AlZnPS (R3m), (112̄0) surface plane, t_film = 13.4 Å | r2SCAN meta-GGA | ionization potential 6.1 eV
RuCrMo₂N₄ (P3̄m1), (101̄0) surface plane, t_film = 12.2 Å | MACE-MPA-0 (machine-learned potential) | surface energy 1.6 J/m2
A15 SnTa₃, Ru substitutional on Sn, substitution level 1/8 | r2SCAN meta-GGA | density of states within about 0.4 eV of the Fermi level 0.879 states/eV per atom
CoMnTiGe (F4̄3m), (110) surface plane, t_film = 4.1 Å | r2SCAN meta-GGA (remark: doubtful) | work function 4.2 eV
Sc3IrO6 (R-3), neutral Ir vacancy (site 2 of 2), 40-atom cell | HSE06 hybrid DFT | theoretical widest gap near the Fermi level 2.523 eV | theoretical gap between filled and empty levels 1.528 eV | net spin moment of the cell 1 μB | largest spin moment on one atom 0.753 μB
CdNa₂GeSe₄ (I4̄), neutral vacant Na site (site 1 of 2), vs. pure elements, 32 atoms/cell | MACE-MPA-0 (machine-learned potential) | formation energy 2.0 eV
Mg2Al3GaTe8 (C2) | r2SCAN meta-GGA | volume 33 Å³/atom
RhMn₄Ta₅ (P4/mmm), (101) surface plane, t_film = 11.8 Å | GGA-PBEsol | work function 4.3 eV
BSi2P (I-42d), Sb substituting for P, 1 in 16 | DFT-LDA (remark: doubtful: it includes the strain energy of another functional's geometry) | substitution energy 1.9 eV
Fe₁₁Si₅ (Pm3̄m), In substitutional on Si (site 3 of 3), substitution level 1/10 | GGA-PBEsol | substitution energy 3.0 eV
HgAlGaTe2Se2 (P1) | r2SCAN meta-GGA (remark: doubtful) | hole mass (harmonic mean over directions) 0.330 m_e
PtTi₃ (Pm3̄n) | r2SCAN meta-GGA | density of states within about 0.4 eV of the Fermi level 1.159 states/eV per atom